DFT results

## layered hexagonal (held flat) GaN with Sc on 8.33% of the cation sites, clamped to the wurtzite phase's (0001) plane at +3% biaxial strain, one quasi-random Ga44Sc4N48 cell
r2SCAN results
remark: not checked against measurements
energy relative to the wurtzite film: 372.7 meV per formula unit